With DFT (r2SCAN), we obtain for orthorhombic intermetallic TaZn (Cmme) an avg. Bader charge (Ta) of 0.28 e and an avg. Bader charge (Zn) of -0.28 e.

With r2SCAN+rVV10, we obtain for monoclinic SiSe2 (P2_1/c) a ∂Eg/∂p of -134 meV/GPa, a calculated volume deformation potential of the band gap aV of 2.12 eV, a calculated derivative of the smallest direct gap with respect to ln V of 2.06 eV and a bulk modulus of 15.9 GPa.

With DFT (r2SCAN), we obtain for orthorhombic Sr2ScGaS5 (strontium scandium gallium sulfide) (Cmc2_1) an energy separation between the two highest valence bands of 0.00 eV.

With DFT (r2SCAN), we obtain for orthorhombic intermetallic SrZn2GaAl (Imm2) an intraband plasma frequency of 5.68 eV, an rms band velocity at the Fermi level of 9.05 ×10⁵ m/s, a bulk resistivity × electron mean free path of 14.0 ×10⁻¹⁶ Ω m², a minimum plasma frequency of 5.60 eV, a Drude plasma energy (maximum over directions) of 5.83 eV and a figure of merit ρλ along the optimal transport axis of 13.8 ×10⁻¹⁶ Ω m².